1. CsRb<sub>2</sub>TaTe<sub>4</sub> in I-42m: r2SCAN meta-GGA mass density 4.540 g/cc, ⟨d<sub>NN</sub>⟩ 3.019 angstrom, unit-cell parameter a 8.870 angstrom, c lattice constant 9.254 angstrom, average distance from the Te site to the atoms in its nearest-neighbour shell 2.626 angstrom
2. HfMoP in P-62m, using the HfTiP cell parameters: revTPSS calculated E<sub>gap</sub> 0.0 eV
3. CuF<sub>3</sub> (copper trifluoride) in P6<sub>3</sub>22, under biaxial strain of -3% in the (10-10) plane: DFT (PBEsol) lowest ω<sub>opt</sub>(Γ) (< 0 if imaginary) 159.4 1/cm
4. NbFeIr<sub>6</sub> in P-6m2: PET-OMat-S (machine-learned potential) (remark: not the ground state) Voigt–Reuss–Hill shear modulus 133.7 GPa, modulus of elasticity (Hill average) 346.0 GPa, frequency of the highest optical mode at Γ in the computed cell 227.2 1/cm, energy of mixing ΔE<sub>mix</sub> (reference states: NbIr<sub>3</sub> and FeIr<sub>3</sub>, both in space group P63/mmc) 40.82 meV/atom, Poisson's ratio (Hill) 0.294, longitudinal wave speed c<sub>L</sub> in a polycrystal 4.980 km/s